According to HSE06 hybrid DFT, Na4PbSb2 (space group R-3m) has a theoretical direct band gap of 0.98 eV. At the the learned potential PET-MAD, at its own relaxed structure and not DFT's level, Zr4PdSb (space group I422) shows a MLIP-relaxed volume of 21.75 Å^3/atom, an energy of formation from structural optimisation using only a machine-learning force field of -0.603 eV per atom and an energy above hull (E_hull) from relaxation with only a machine learning interatomic potential of 27 meV/atom. At the r2SCAN meta-GGA level, PbInBr3 (space group R-3) shows a formation energy from the elements of -0.92 eV per atom. At the r2SCAN meta-GGA level, MgGa8 (space group I4/mmm) shows a net spin moment of 0.00 Bohr magnetons per atom. According to r2SCAN meta-GGA, Li2Nb4O11 (space group R3c) has a net spin moment of 0.00 Bohr magnetons per atom. At the DFT (PBEsol) level, SrNi2P4 (space group Fddd) shows a fully quasi-harmonic average linear thermal expansivity at 300 K using the PBEsol functional of 10.7 10⁻⁶/K and a magnitude ratio of negative to positive mode contributions to the CTE at 300 K (PBEsol) of 0.0 %. According to r2SCAN meta-GGA, Sc5Al3O12 (space group Ia-3d) has a theoretical band gap of 4.18 eV. According to r2SCAN meta-GGA, LaRe4Ge2 (space group Cmmm) has a formation energy from the elements of -0.35 eV per atom.